B3LYP-D4/C-PCM with no outer waters gives the aqueous [Ni(C₆H₅O)(H₂O)₅]⁺ ion (octahedral, triplet, ligand bound by 1 phenolic O; ligand, in any protonation state: phenolate) a highest harmonic wavenumber of 3825 cm-1.

B3LYP-D4/C-PCM with no outer waters gives [Zn(C₅H₇O₂)(OH)(H₂O)₃] in water (octahedral, singlet, ligand bound by 2 carbonyl O; ligand, in any protonation state: acetylacetonate) a highest harmonic wavenumber of 3840 cm-1.

B3LYP-D4/C-PCM with no outer waters gives aqueous [Ru(NH3)(H2O)5]²⁺ (octahedral, singlet) a highest harmonic wavenumber of 3811 cm-1.

B3LYP-D4/C-PCM with no outer waters predicts that [Ru(C₂HO₄)(H₂O)₅]²⁺(aq) (octahedral, doublet, ligand bound by 1 carboxyl O, protonated at carboxyl O; ligand, in any protonation state: oxalate) has a highest harmonic wavenumber of 3781 cm-1.

B3LYP-D4/C-PCM with no outer waters gives [MnF₂(OH)(H₂O)]⁻ dissolved in water (distorted tetrahedral, sextet) a highest harmonic wavenumber of 3828 cm-1.

B3LYP-D4/C-PCM with no outer waters predicts that aqueous [TaO(OH)4(H2O)]⁻ (distorted octahedral, singlet) has a highest harmonic wavenumber of 3838 cm-1.

B3LYP-D4/C-PCM with no outer waters gives the aqueous [Ca(OH)(H₂O)₆]⁺ ion (capped trigonal prismatic, singlet) a highest harmonic wavenumber of 3850 cm-1.

B3LYP-D4/C-PCM with no outer waters predicts that In(C₅H₅N)(H₂O)₅³⁺ (aq) (octahedral, singlet, ligand bound by 1 ring N; ligand, in any protonation state: pyridine) has a highest harmonic wavenumber of 3795 cm-1.

B3LYP-D4/C-PCM with no outer waters predicts that [Ni(H₂P₂O₇)(H₂O)₅] in water (octahedral, triplet, ligand bound by 1 phosphoryl O, protonated at phosphoryl O ×2; ligand, in any protonation state: pyrophosphate) has a highest harmonic wavenumber of 3823 cm-1.

B3LYP-D4/C-PCM with no outer waters predicts that the aqueous [Ru(C₆H₆O₇)(H₂O)₄]⁺ ion (octahedral, doublet, ligand bound by 1 alcohol O and 1 carboxyl O, protonated at carboxyl O ×2; ligand, in any protonation state: citrate) has a highest harmonic wavenumber of 3806 cm-1.

B3LYP-D4/C-PCM with no outer waters predicts that [Mg(C₂H₆O₇P₂)(H₂O)₄] in water (octahedral, singlet, ligand bound by 2 phosphoryl O, protonated at alcohol O and phosphoryl O ×2; ligand, in any protonation state: 1-hydroxyethane-1,1-diphosphonate) has a highest harmonic wavenumber of 3841 cm-1.

B3LYP-D4/C-PCM with no outer waters gives [In(CHN₄)(H₂O)₅]²⁺(aq) (octahedral, singlet, ligand bound by 1 ring N; ligand, in any protonation state: tetrazolate) a highest harmonic wavenumber of 3793 cm-1.